Calculated properties

WTa5C6 (C222) / PET-OMat-S (machine-learned potential) / bulk modulus 224 GPa
ScZrRuIr (F-43m) / HSE06 / lowest optical phonon at the zone centre (negative if imaginary) 170.1 cm⁻¹